1. Pd8Sn2As (space group P4/mmm), (102) surface: LDA work function Φ 4.71 eV